Calculated properties

| Compound | Case | Functional | Net spin population on the first reactant's atoms |
|---|---|---|---|
| product complex for the gas-phase abstraction reaction HfF$_4$ + SiCl$_3$ → HfF$_3$ + SiCl$_3$F | doublet state | ωB97X-D3(BJ) | 0.04 |